Calculated properties

a free-standing (110) film of 6 cation layers cut from tetragonal (P42/nmc) Hf0.5Zr0.5O2, indexed on a 3.6 × 3.6 × 5.2 Å cell, Hf and Zr in alternate planes, with 2 HF taken up on each face per 26 Å² cell
functional: r2SCAN on r2SCAN+rVV10 geometries
remark: not checked against measurements; it may have no barrier to the lower form; sensitive to the arrangement of H; only metastable
absolute vacuum-level difference between the two surfaces: 0.00 eV

substrate-free ZrO2 film 6 cation layers thick, cut parallel to the (110) plane of the tetragonal P42/nmc crystal, Miller indices referred to a 3.6 × 3.6 × 5.2 Å cell, 1 HF adsorbed per 26 Å² surface cell on each side
functional: PBEsol on r2SCAN+rVV10 geometries
remark: not checked against measurements; it may have no barrier to the lower form; sensitive to the arrangement of H; only metastable
absolute vacuum-level difference between the two surfaces: 0.01 eV

a free-standing (111) film of 5 cation layers cut from monoclinic (P21/c) HfO2, with 4 × (O replaced by NH) on each face per 49 Å² cell
functional: r2SCAN+rVV10
remark: not checked against measurements; sensitive to the arrangement of H
absolute vacuum-level difference between the two surfaces: 0.01 eV
ionisation energy minus that of the adsorbate-free film (taken from the bulk valence band edge, mean of both sides): -1.71 eV